Simulation summary

rock-salt CsF in Fm-3m, (110) surface, 8.5 Å film; RPBE (remark: doubtful: it includes the strain energy of another functional's geometry); surface energy 0.1 J/m2
rhombohedral BN; non-SCC DFTB+LJ (tight binding); average electron effective mass 0.81 m_0
hcp Fe in P63/mmc, (11-20) surface, 6.1 Å film; GGA-PBE (remark: doubtful); electronic density of states near the Fermi level (within about 0.2 eV) 2.102 states/eV per atom
SnGe in Fmmm, (100)-oriented surface, film 11.0 angstroms in thickness; r2SCAN+SOC; vacuum work function 4.2 eV